Calculated properties

Compound  Case  Method  Remark  Result
NH2-terminated α-cristobalite SiO2(101) (4.9 groups per nm²)  reaction N-H* + InMe3 → N-InMe2* + CH4 (first ligand exchange), 1.63 nm² cell  r2SCAN+rVV10  the surface is metastable, as it has a lower form  equilibrium length of the product's newly created In-N bond 2.12 angstrom
bare AlN(10-10)  reaction In(CH3)3(g) → In(CH3)2* + CH3* (dissociative adsorption; In(CH3)2 goes to the N atom and CH3 to the Al atom) at two top atoms that surface each other across a trough (bare Al and bare N), 1.23 nm² cell  r2SCAN+rVV10  -  formed In-N bond length in the final state (FS) 2.38 angstrom; formed C-Al bond length in the final state (FS) 2.00 angstrom
bare GaN(10-10)  reaction In(CH3)3(g) → In(CH3)2* + CH3* (dissociative adsorption; In(CH3)2 goes to the N atom and CH3 to the Ga atom) at two bonded surface atoms (bare Ga and bare N), 1.32 nm² cell  r2SCAN+rVV10  -  formed In-N bond length in the final state (FS) 2.15 angstrom; formed C-Ga bond length in the final state (FS) 1.98 angstrom